r²SCAN gives the Mn3Ru2CoAs3 (010) surface (Amm2, No. 38) (11.0-Å-thick slab) a mean distance to the nearest neighbour of 2.462 Å, a distance between the film's outermost nuclei of 9.786 Å and a shortest distance between two atoms of 2.338 Å.
GGA-PBEsol predicts that TaMoB (Cmcm, No. 63) (remark: without LO-TO splitting) has a top optical phonon of 620 cm⁻¹.
HISS gives the NaLiZnO2 (100) surface (C2/m, No. 12) (15.8-Å-thick slab) an electron affinity of 1.4 eV.
r²SCAN gives InAl2AsSb2 (Imm2, No. 44) (remark: doubtful) a mean electron mass of 0.09 electron masses.
SevenNet-l3i5 (machine-learned potential) predicts that a neutral Co vacancy (7-fold site) in Co9Se8 (I4/mmm) (34-atom cell, Se-rich) has a defect formation energy of 0.2 eV.
vdW-DF-cx gives a neutral Se vacancy (site 4 of 6) in Hg4SiSe6 (Cc) (44-atom cell, from the pure elements) (remark: doubtful: it includes the strain energy of another functional's geometry) a defect formation energy of 2.0 eV.
r²SCAN predicts that V(Al)× (site 4 of 6) in ordered AlAs0.375Sb0.625 (Pm, No. 6) (cell size N_atoms = 64) has a mean outward shift of the defect site's first shell of neighbours of -0.228 Å and a largest shift of a host atom of 0.466 Å.
r²SCAN predicts that Te substituting for Sb in Ga4NAs2Sb (I-4) (1 in 4) has a lattice constant a of 5.538 Å, a lattice constant c of 10.83 Å, a mean distance from the doped site to its 4 nearest neighbours of 2.671 Å and a change in volume per atom of 0.566 %.
SevenNet-l3i5 (machine-learned potential) gives V(Ge)× (next to 4 Ni, 1 Pd and 4 Rh) in RhPdNi2Ge2 (P4mm, No. 99) (24-atom supercell, referenced to the pure elements) a defect formation energy of 3.0 eV.
PET-OMat-S (machine-learned potential) gives a neutral Ir-on-La antisite in LaIrGe2Si (I4mm) (25-atom cell, from the pure elements) a defect formation energy of 5.2 eV.
AM05 predicts that Co(Al) (site 1 of 2) in D022 titanium trialuminide (1 out of 27) (remark: doubtful: it includes the strain energy of another functional's geometry) has a substitution energy of 1.4 eV.
MS-B86bl predicts that the IrCu (100) surface (C2/m, No. 12) (17.1-Å-thick slab) (remark: doubtful: it includes the strain energy of another functional's geometry) has a surface energy of 1.9 J/m².